Computed values

Within PBEsol, AlBN2 in Pmn2_1 (at 8 GPa) is found to have a theoretical band gap of 4.0 eV.
Cd3S2Se in Immm (at 1.5 GPa) was studied in MS-B86bl (remark: doubtful: the gap is so narrow that the bands may be crossed or inverted), where its theoretical band gap equals 0.1 eV.
Within HSE06, Ti2SiC in P4/mmm (+0.5% uniaxial strain along [100]) is found to have a theoretical band gap of 0.0 eV.
CsRbCa2As2 in P4mm was studied in PET-OMat-S (machine-learned potential), where its ΔEf equals -0.8 eV/atom.